Simulation summary

Crystal, Space group, Case, Method, Remark, Result, lab value
β-MoB2, -, at 2.5 GPa, HSE12s, -, theoretical band gap 0.00 eV, "MoB2 (hexagonal, P6/mmm) at ambient pressure: band gap = 0 eV (metallic, no gap)"
NbO, P-6m2, -, r²SCAN, -, lowest optical phonon at the zone centre (negative if imaginary) 289.7 cm⁻¹, -
ZrTe2, "R-3m, no. 166", +0.5% biaxial strain in the (0001) plane, LDA, -, "density of states within about 0.2 eV of the Fermi level 0.301 states/eV per atom; mean Fermi velocity 4.439 10⁵ m/s; energy relative to the unstrained cell 0.423 meV/atom; mean in-plane stress, positive in tension 0.392 GPa", -
MnAg2AuS4, "I-42m, no. 121", -0.5% biaxial strain in the (001) plane, r²SCAN, without LO-TO splitting, highest zone-center phonon frequency 358 cm-1, -
TiMnAu4, C2/m, -, SevenNet-l3i5 (machine-learned potential), -, formation energy -0.30 eV/atom, -
Sn3STe5, "P3m1, no. 156", -, rVV10, -, volume 30.9 Å³/atom, -
Mg7HgO8, "R-3m, no. 166", -, AM05, -, theoretical smallest direct gap 1.475 eV, -
BAl2N3, "Cmc21, no. 36", -, LDA, -, theoretical smallest direct gap 4.948 eV, -
K2Ba2BiSb, "P-4m2, no. 115", 2 + 2 superlattice, GGA-PBEsol, -, formation energy -0.73 eV/atom, -
Mg6CdO7, "Immm, no. 71", -, r²SCAN, -, lowest optical phonon at the zone centre (negative if imaginary) 95.24 cm⁻¹; mean lattice thermal conductivity at 300 K 10.71 W/(m K); mean lattice thermal conductivity at 300 K with a single isotope of each element 11.04 W/(m K), -
ZrNiCuZn, "F-43m, no. 216", -, GGA-PBEsol, -, bulk modulus 150 GPa, -
Zr2PtNiGe2, P-4m2, -, HSE, -, theoretical smallest direct gap 1.009 eV, -
Ti2N2O, I4/mmm, -, GGA-PBEsol, -, bulk modulus 179 GPa, -
AlB3N4, "P-4m2, no. 115", "+3% uniaxial strain along [110], other dimensions held", r²SCAN, -, mean distance to the nearest neighbour 1.643 Å; shortest distance from N to its first shell of neighbours 1.616 Å; longest distance from N to its first shell of neighbours 1.624 Å, -
β-Bi2Ti4O11, -, +2% biaxial strain in the (001) plane, PET-OMat-S (machine-learned potential), without LO-TO splitting, highest zone-center phonon frequency 845 cm-1, -
Ag2B, Pnnm, -, GGA-PBEsol, -, density 8.645 g/cm³; mean distance to the nearest neighbour 2.253 Å; lattice constant a 4.377 Å; lattice constant b 5.441 Å; lattice constant c 3.655 Å; mean distance from the Ag site to its 3 nearest neighbours 2.281 Å, -